Calculated properties

| Compound | Symmetry | Method | Remark | ΔH_mix relative to Ti2Au3 (I4/mmm) and Ti2Ag3 (I4/mmm) [meV per atom] |
|---|---|---|---|---|
| Ti4Ag5Au | No. 38 | MACE-MPA-0 (machine-learned potential) | doubtful: the cell and its end members may not have kept one structure | -7.141 |